LAK on r2SCAN geometries run on low-density a-InGaZnO4 (ρ = 5.53 g/cm³), O atom (bonded to 2 In, 1 Ga and 1 Zn; 3.21 Å from the defect) at an O vacancy (charge 0; the missing O was bonded to 1 In, 1 Ga and 2 Zn; nearest metals In at 1.9 Å, Zn at 2.0 Å, Zn at 2.2 Å, Ga at 2.3 Å and Zn at 3.6 Å) (remark: such values missed their lab check; a learned potential made the glass) finished: nuclear quadrupole coupling constant C_Q of ¹⁷O = 4.20 MHz